crystal; symmetry; case; method; result
MgZnHg₂Te₄; I4̄2m; under biaxial strain of +3% in the (001) plane; MACE-MPA-0 (machine-learned potential); volume 35.2 Å³ per atom
Ag4Au5Zn; P2/m; -; r2SCAN+rVV10; formation energy -0.10 eV per atom